Calculated properties

## kesterite-type copper zinc germanium sulfide, platinum substitutional on zinc, 1/5 substitution
r²SCAN+rVV10 results
total spin moment m_s of the cell: 2 Bohr magnetons
maximum local spin moment: 0.611 Bohr magnetons

## Zr3RhGa5 (P31m), neutral Zr vacancy, 27-atom cell
PBEsol results
D(E) averaged from about 0.4 eV below to about 0.4 eV above E_F: 0.365 states/eV per atom

## Mg₂Sn₃ZnO₆ (No. 6), neutral magnesium vacancy (site 2 of 2), supercell size: 24 atoms, reference: pure elements
r²SCAN+D3(BJ) results
E_f: 5.86 eV

## InNiSb (F-43m)
SevenNet-l3i5 (machine-learned potential) results
frequency of the lowest Γ-point optical mode (negative values denote imaginary frequencies): 95.41 cm-1

## MgRhZn (No. 107), lithium substitutional on magnesium, 1/9 substitution
PBEsol results
remark: doubtful
ΔE_sub: 0.35 eV

## AsOF (No. 4)
rVV10 results
remark: doubtful
a: 4.000 Å

## ditungsten nitride (No. 194)
HSE06 results
D(E) averaged from about 0.4 eV below to about 0.4 eV above E_F: 0.404 states/eV per atom

## Ag₂HgSnS₂Se₂ (No. 1)
PET-OMAD-S (machine-learned potential) results
enthalpy of formation: -0.22 eV/atom

## (010)-oriented SrInSn₄ surface (No. 71), 14.0 Å thick film
MS-PBEl results
E_vac − E_F: 3.90 eV

## In5As4Sb (I-4)
GFN1-xTB (tight binding) results
average volume per atom: 29.3 Å³/atom

## (100)-oriented Rb₂MgCl₂I₂ surface (No. 139), 5.1 Å thick film
HISS+SOC results
calculated band gap: 4.80 eV

## HfZrCGe (P-6m2), neutral Ge vacancy (next to 6 Zr), 32-atom cell
PBEsol results
D(E) averaged from about 0.4 eV below to about 0.4 eV above E_F: 0.409 states/eV per atom

## Ti₂MoSi₂ (No. 127), tungsten substitutional on molybdenum, 1/6 substitution
HSE06 results
ΔE_sub: 0.27 eV

## MgZn₄S₄Te (No. 160)
PBEsol+D3(BJ) results
calculated smallest direct gap: 0.388 eV

## NiSn (P63/mmc), (10-10) surface, 13.6 Å film
LDA results
E_vac − E_F: 4.43 eV

## Ca2MnNi3As4 (C222), Sc substituting for Ca, 1 in 6
LDA results
D(E) averaged from about 0.4 eV below to about 0.4 eV above E_F: 0.479 states/eV per atom
spin polarization near the Fermi level: -1.04 %
total spin moment m_s of the cell: 10.91 Bohr magnetons
maximum local spin moment: 3.745 Bohr magnetons